{"compound": "WAlS₄", "space_group": "#65", "method": "PET-OMAD-S (machine-learned potential)", "ω_max(Γ) of the simulation cell [cm⁻¹]": 468.9}
{"compound": "Y4As3N", "space_group": "Pm-3m", "method": "r2SCAN", "ω_max(Γ) of the simulation cell [cm⁻¹]": 238.0}
{"compound": "La₆N₂O₂SeS₃", "space_group": "#8", "method": "r2SCAN", "ω_max(Γ) of the simulation cell [cm⁻¹]": 529.7, "energy relative to the composition-weighted average of La₃NOS₂ and La₃NOSe₂ in their C2/m forms [meV per atom]": 8.766}
{"compound": "NaLi₃HfS₄", "space_group": "#215", "method": "PBEsol", "ω_max(Γ) of the simulation cell [cm⁻¹]": 438.7, "ν_H": 0.320, "aggregate compressional wave velocity V_P [km/s]": 3.622, "polycrystalline shear wave velocity [km/s]": 1.862, "Debye temperature from elastic constants [K]": 215.4}
{"compound": "WAlSe₂S₂", "space_group": "#65", "method": "SevenNet-l3i5 (machine-learned potential)", "ω_max(Γ) of the simulation cell [cm⁻¹]": 426.0}
{"compound": "PdGeS₄", "space_group": "#2", "method": "r2SCAN+D3(BJ)", "ω_max(Γ) of the simulation cell [cm⁻¹]": 361.9}
{"compound": "Al₂Ga₂P₃As", "space_group": "#42", "method": "r2SCAN", "ω_max(Γ) of the simulation cell [cm⁻¹]": 436.4}
{"compound": "SrGa", "space_group": "#12", "method": "PBEsol", "ω_max(Γ) of the simulation cell [cm⁻¹]": 234.3}